Computed values

At the r2SCAN level, the (010) surface of AlCu3Ti2 in Cmmm, orthorhombic (19.0 Å film) shows a WF of 3.91 eV. At the rSCAN level, BiSbSeTe2 in R3m shows an electron effective mass m* of 0.13 mₑ. At the r2SCAN level, SrMgZn2Ge2 in P-3m1 shows a mean density of states in a window of roughly ±0.2 eV centred on EF of 0.118 states/eV per atom. At the r2SCAN level, As substituting for Se (As_Se) in a sheet of beryllium selenide (12.5% As) (remark: doubtful) shows a WF of 5.72 eV. At the PBEsol level, Sn substituting for Zn (Sn_Zn) in Al6Zn2Ag3 in R-3m, rhombohedral (1 in 8) (remark: doubtful) shows a substitutional energy of 0.49 eV. At the LDA level, I substituting for Se (I_Se) in pyrite-type MgSe2 (1 in 16) (remark: doubtful: it includes the strain energy of another functional's geometry) shows a substitutional energy of 0.34 eV. According to PET-OMAD-S (machine-learned potential), a neutral Se vacancy (site 2 of 3) in Pb7Se6Te in P-1 (28-atom cell, from the pure elements) has an E_form of 2.21 eV. At the HSE12s level, the (110) surface of Y2MgCa in P4/mmm, tetragonal (7.9 Å film) shows a calculated energy gap of 0.00 eV. At the PBEsol+DMFT level, the (101) surface of Co6BaAs4 in I4/mmm, tetragonal (7.4 Å film) shows a largest long-lived d-shell local moment in the paramagnetic state of 0.884 Bohr magnetons, a maximum short-time (τ = 0) d-shell moment of 1.515 Bohr magnetons and a quasiparticle mass renormalization of 2.260. At the N12 level, Sn substituting for Ga (Sn_Ga) (site 4 of 7) in AlGa7P2Sb6 in Cm, monoclinic (1 in 21) (remark: doubtful: it includes the strain energy of another functional's geometry) shows a substitutional energy of 0.69 eV. According to r2SCAN, RhCo3Y2B4C2 in C222, orthorhombic has an avg. distance from Co to its 4 NNs of 2.074 Å. According to HSE06, a neutral Sb-on-In antisite (site 7 of 8) in In4P2AsSb in Pm (32-atom cell, from the pure elements) (remark: doubtful: it includes the strain energy of another functional's geometry) has an E_form of 2.18 eV. According to MACE-MPA-0 (machine-learned potential), Zn substituting for Pd in LaPdP in P63/mmc (1 in 8) has a substitutional energy of 1.03 eV. According to HSE06, a neutral vacancy on the As sublattice (V_As) (site 3 of 5) in Ga5In2P2As5 in Imm2, orthorhombic (28-atom cell) has a calculated widest gap in the density of states around EF of 0.515 eV and a calculated E_LUMO − E_HOMO of 0.000 eV. At the HSE06 level, a neutral H interstitial defect (H_i) in CoSr2O2Cl2 in I4/mmm, tetragonal (35-atom cell, from the pure elements) (remark: doubtful: it includes the strain energy of another functional's geometry) shows an E_form of 2.00 eV. At the PBEsol level, a neutral Hf-on-Ru antisite in HfRu2FeC in P4/mmm (30-atom cell) shows a mean outward relaxation of the nearest neighbours around the defect of 0.052 Å and a max. displacement of host atoms of 0.139 Å. At the r2SCAN level, a neutral vacancy on the Na sublattice (V_Na) (14-fold site) in Co2Na5S4Br in I4mm, tetragonal (36-atom cell, from the pure elements) shows an E_form of 2.57 eV. According to PBEsol, Pt substituting for Ag (Pt_Ag) (4-fold site) in Ag2SiS3 in P21/c, monoclinic (1 in 8) (remark: doubtful) has a M_tot per cell of 0.499 Bohr magnetons and a largest atomic spin magnetic moment of 0.146 Bohr magnetons. At the WC level, MgBa2S2I2 in I4/mmm, tetragonal (remark: doubtful: it includes the strain energy of another functional's geometry) shows a formation enthalpy of -2.09 eV per atom. At the mBEEF level, the (11-20) surface of RhBaO6I in P312, trigonal (5.2 Å film) shows a calculated energy gap of 1.24 eV. At the HSE06+D3 level, a sheet of Ga3InSe3S in Pm, monoclinic (2 layers) shows an electron effective mass m* of 0.20 mₑ. According to rev-vdW-DF2, K substituting for Cs (K_Cs) in Cs2SbOF5 in I4mm, tetragonal (1 in 8) has a substitutional energy of 0.27 eV. According to HSE06, the (11-20) surface of Zr6InC in R-3 (8.5 Å film) has a mean density of states in a window of roughly ±0.2 eV centred on EF of 0.868 states/eV per atom. According to LDA, the (10-10) surface of Y3AsS2 in P-3m1, trigonal (10.2 Å film) (remark: doubtful: it includes the strain energy of another functional's geometry) has an E_surf of 1.45 J/m^2. At the PBEsol+DMFT level, Re substituting for W (Re_W) in NiFe2W in I-4m2, tetragonal (1 in 8) shows a largest long-lived d-shell local moment in the paramagnetic state of 1.179 Bohr magnetons and a maximum short-time (τ = 0) d-shell moment of 2.054 Bohr magnetons. According to PET-MAD-S 1.6 (machine-learned potential), a neutral Pt vacancy (site 1 of 3) in Pt5AgZn6 in Cmmm (36-atom cell, from the pure elements) has an E_form of 1.70 eV. At the rVV10 level, a neutral vacancy on the Se sublattice (V_Se) (site 1 of 3) in ZrHfSe3Te in P-3m1, trigonal (36-atom cell, from the pure elements) shows an E_form of 3.54 eV. According to r2SCAN+D3(BJ), a neutral S interstitial in Mo2S3Te in P2/m (24-atom cell, from the pure elements) (remark: doubtful: the cell, or its vacuum, may be too small for this result) has an E_form of 1.17 eV. At the r2SCAN level, the (100) surface of In3Pd4Hf in I4/mmm, tetragonal (9.3 Å film) shows an E_surf of 1.11 J/m^2. According to MACE-MPA-0 (machine-learned potential), a neutral Rh-on-Pd antisite in RuRh6Pd in P4/mmm (32-atom cell, from the pure elements) has an E_form of -0.13 eV. At the SOGGA level, the (100) surface of AlIr2TiY in I-4m2, tetragonal (6.0 Å film) shows a WF of 3.85 eV. At the PET-MAD-S 1.6 (machine-learned potential) level, Mg3Ag2Y2 in C2/m, monoclinic shows a formation enthalpy of -0.25 eV per atom.